DFT results

Formula  Symmetry  Case  Functional  Remark  Specific surface energy [J/m^2]  experiment
(110) B1 magnesium sulfide surface  -  slab thickness = 9.2 Å  PBEsol  -  1.05  -
(001) monoclinic ordered Zr0.5Ti0.5Si2 surface  P2/c  slab thickness = 8.5 Å  PET-MAD-S 1.6 (machine-learned potential)  -  2.10  -
(100) tetragonal Ga3NAs2 surface  I-4m2  slab thickness = 5.7 Å  PBE  -  0.59  -
(11-20) rhombohedral ZnGaPS surface  R3m  slab thickness = 5.7 Å  PBEsol  -  0.74  -
(010) monoclinic ordered Ga0.6Al0.4As0.2Sb0.8 surface  Cm  slab thickness = 6.4 Å  SevenNet-0 (machine-learned potential)  -  0.40  -
tetragonal SeS (selenium monosulfide)  P4/mmm  (001) slab, slab thickness = 11.0 Å  LDA  -  0.27  -
(100) monoclinic ordered Cs0.5Rb0.5GaS2 surface  C2  slab thickness = 17.7 Å  PBE+D4  doubtful: it includes the strain energy of another functional's geometry  0.27  -
(010) orthorhombic HfSnO4 surface  Cmmm  slab thickness = 13.6 Å  SevenNet-0+D3(BJ) (machine-learned potential)  -  1.37  -
(11-20) rhombohedral B2NP surface  R3m  slab thickness = 8.7 Å  revPBE  doubtful: it includes the strain energy of another functional's geometry  0.33  -
rock-salt SnTe  Fm-3m  (001) surface, 12.6 Å film  LDA (VWN)  doubtful: it includes the strain energy of another functional's geometry  0.28  -
(111) cuprite cuprous oxide surface  -  slab thickness = 9.8 Å  PBE+D3  doubtful: it includes the strain energy of another functional's geometry  1.09  -
(11-20) trigonal IrPd2NiSi2 surface  P3m1  slab thickness = 5.9 Å  PET-OMat-S (machine-learned potential)  -  1.59  -
TiTaAl4  Amm2  (010) surface, 3.9 Å film  SevenNet-l3i5 (machine-learned potential)  -  1.74  -
(001) monoclinic CuAl5 surface  P2/m  slab thickness = 6.7 Å  EAM (force field)  -  0.93  -
(11-20) trigonal Si5C surface  P3m1  slab thickness = 7.2 Å  PBE  -  0.93  -
(100) tetragonal TaMoN surface  P4/nmm  slab thickness = 7.7 Å  r²SCAN  doubtful: it includes the strain energy of another functional's geometry  3.42  -
TaNbN2  P-6m2  (11-20) surface, 5.9 Å film  PET-OMAD-S (machine-learned potential)  -  2.90  -
(11-20) rhombohedral ordered AlAs0.8Sb0.2 surface  R3m  slab thickness = 8.2 Å  revPBE+D3(BJ)  doubtful: it includes the strain energy of another functional's geometry  0.98  -
(110) orthorhombic MnZnPd2 surface  Pmmm  slab thickness = 4.5 Å  RPBE  doubtful: it includes the strain energy of another functional's geometry  1.20  -
orthorhombic Ta2O5 (tantalum pentoxide)  Cmmm  (010) slab, slab thickness = 6.6 Å  MACE-MPA-0 (machine-learned potential)  -  0.70  -
hexagonal HfN (hafnium nitride)  P63mc  (11-20) slab, slab thickness = 3.5 Å  PBEsol  -  1.07  -
(11-20) 2H-ScCuO2 surface  -  slab thickness = 8.0 Å  r²SCAN  -  1.23  -
(11-20) delta1-molybdenum mononitride surface  -  slab thickness = 7.1 Å  PBEsol  -  2.28  -
TiVMnCo  P4mm  (110) surface, 6.2 Å film  PBE  -  2.43  -
InGaAlN3  P21  (001) surface, 9.8 Å film  PET-OMat-S (machine-learned potential)  -  1.82  -
(010) monoclinic CaPbF4 surface  P21/m  slab thickness = 5.6 Å  PET-MAD-S 1.6 (machine-learned potential)  -  0.58  -
(11-20) rhombohedral Pb4SnSeTe4 surface  R3m  slab thickness = 9.1 Å  PET-OMAD-S (machine-learned potential)  -  0.29  -
(11-20) trigonal CdSiCS surface  P3m1  slab thickness = 8.3 Å  PBEsol  -  0.51  -
rhombohedral ZnSiN2 (zinc silicon nitride)  R-3m  (11-20) slab, slab thickness = 8.5 Å  MACE-MPA-0 (machine-learned potential)  -  0.89  -
(010) orthorhombic CoNiAl2 surface  Pmc21  slab thickness = 14.8 Å  PET-OMat-S (machine-learned potential)  -  1.90  -
(010) orthorhombic ordered Zr0.5Ti0.5WN surface  Amm2  slab thickness = 7.0 Å  PET-MAD-S 1.6 (machine-learned potential)  doubtful: the cell's symmetry or starting geometry may have kept it from a lower structure  2.68  -
dhcp Al  P63/mmc  (0001) surface, 4.7 Å film  PBEsol  -  0.89  Al (fcc, Fm-3m): mean surface energy = 1.169 J/m² (polycrystal, ultrasonic measurement)